DFT results

HSE predicts that a near-interface V_C at SiO2/4H-SiC(11-20) (2.3 Å into the 4H-SiC from interface 1, at a site bonded to 4 Si) (remark: one site in one model; the carrier is trapped on other atoms nearby; involves a charge that breaks a bond of the interface's own; this method missed its lab check) has a vertical charge transition level (charge +1 to 0) above the valence-band maximum of 4H-SiC of 1.88 eV, an E(q = 0, geometry of q = +1) − E(q = 0, relaxed geometry) of 0.57 eV, a vertical charge transition level (charge 0 to +1) above the valence-band maximum of 4H-SiC of 0.75 eV, an E(q = +1, geometry of q = 0) − E(q = +1, relaxed geometry) of 0.56 eV and a ΔQ = (Σ mi ΔR_i²)^½ between charge states +1 and 0 of 1.5 amu^½ Å.